Calculated properties

1. tetragonal Al6 Ga4 Ta1 Zr1 (I-42m, tetragonal): rSCAN (remark: doubtful: it includes the strain energy of another functional's geometry) enthalpy of mixing ΔH_mix from the P-4m2 end members TaGa₂Al₃ and ZrGa₂Al₃ 5.743 meV atom⁻¹
2. monoclinic In1 La1 Rb2 S4 (P2/m, monoclinic): optPBE-vdW average volume per atom 28.8 Å³/atom
3. orthorhombic Ge1 O4 Zn2 (Cmmm, orthorhombic): DFT-r2SCAN heat of formation -1.64 eV per atom
4. epsilon-InSe, under biaxial strain of -1.2% in the (0001) plane: r2SCAN+D3(BJ) strain perpendicular to the (0001) plane 0.870 %